Simulation summary

Task: estimate the B2GP-PLYP-D3(BJ)//ωB97X-D3(BJ) result for the gas-phase dissociative ionization e⁻ + MoCl3(OMe) → MoCl2(OMe) + Cl⁺ + 2 e⁻ (remark: not checked against measurements).
Answer: thermochemical threshold Eth(0 K) 16.35 eV

Task: estimate the transition-state theory on HSE06-D3(BJ)//r2SCAN+rVV10 result for RuO4 adsorbed on a full inhibitor layer of acetylacetone (enol) (bound by Hacac + NH2* → C5H7O2* + NH3; 3.4 per nm²) on a-Si3N4 with 4.3 NH2/nm² and 4.3 NH/nm² (1.16 nm² surface unit cell) (remark: not checked against measurements; one patch of a glass that a learned potential made; the slab has a lower form; with estimated vibrations).
Answer: Arrhenius activation energy of molecular desorption at 250 °C 0.29 eV, log10(k_des/s⁻¹) for molecular desorption at 150 °C 11.9, log10(k_des/s⁻¹) for molecular desorption at 250 °C 12.6 and log10(k_des/s⁻¹) for molecular desorption at 350 °C 13.0

Task: estimate the RPBE result for Cu at the symmetric [1-210] tilt grain boundary with (10-11) boundary plane in hcp Ru (1 solute atom per 0.66 nm²) (remark: only its sign in r2SCAN was checked against measurements).
Answer: solute-induced change in the work of separation per solute atom in the Rice-Wang model, lowest-energy site on either fracture surface (negative = embrittling) -0.64 eV

Q: What does rev-vdW-DF2 give for the reaction N2H4* → 2 NH2* on Mo(110) precovered with 1.1 PhEt per nm² (1.75 nm² cell, PhEt: ethylbenzene)?
A: The N–N separation in the transition state of the bond undergoing scission is 1.76 Å, the imaginary frequency of the transition state (magnitude, rigid slab) is 567 cm⁻¹, the net Bader charge of the adsorbate at the transition state is -0.23 e and the zero-point energy correction to the forward activation energy is -0.10 eV.

Q: What does r2SCAN + Boltzmann transport with electron-phonon scattering give for Rh3ScC (Pm-3m) (remark: this method missed its lab check; its Fermi surface is small, so slight doping could change this greatly)?
A: The ρph(295 K) is 83.6 μΩ-cm and the electron mean free path at 295 K, ρλ/ρph is 20.7 nm.

Q: What does RPBE//rev-vdW-DF2 give for *CH3N(CH2)NH2 → *CH2N(CH2)NH2 + *H over Ir(111)?
A: The activation energy from the adsorbed reactant is 0.78 eV.

Task: estimate the rev-vdW-DF2//r2SCAN+rVV10 result for the etch step H2O2(g) → H2O (near the surface, with no covalent bond to it) + O (on its neighbour Si and a further Si), with the surface's Si-Si parted (the first reaction of H2O2 near the Si-Si back bond of (*Si)2(*SiH)SiH) on Si(100)-(2×1), with one H on each dimer atom (1.18 nm² cell) (remark: not checked against measurements).
Answer: adsorption energy E_ads prior to reaction, with negative values for exothermic adsorption -0.27 eV and ΔE_rxn (separated reactants → product) -4.67 eV

Task: estimate the scalar-relativistic CCSD(T) result for an isolated system of one neutral lithium atom and one neutral vanadium atom (lowest electronic state found, relative to the separated-atom limit) (remark: not checked against measurements).
Answer: two-body interaction energy at 0.3 Å separation 694.5 eV, two-body interaction energy at 0.35 Å separation 475.3 eV, two-body interaction energy at 0.4 Å separation 335.9 eV, two-body interaction energy at 0.45 Å separation 244.9 eV, two-body interaction energy at 0.5 Å separation 183.8 eV and two-body interaction energy at 0.6 Å separation 110.7 eV